Task: estimate the PBE0-D3(BJ)//ωB97X-D3(BJ) result for the AlH(CH3)2·(CH3)2NNH2 adduct preceding gas-phase protolysis to Al(CH3N(CH3)NH)(CH3)2 and H2 (S = 0) (remark: not checked against measurements).
Answer: H − H(separated reactants) at 298 K -117.1 kJ mol⁻¹

Task: estimate the PBE0-D3(BJ)//ωB97X-D3(BJ) result for the reactant complex of the gas-phase ligand exchange Rh(C2H4)2(acac) + AlCl3 → Rh(C2H4)2Cl + Al(acac)Cl2 (singlet; acac: acetylacetonate) (remark: not checked against measurements).
Answer: H − H(separated reactants) at 298 K -134.1 kJ mol⁻¹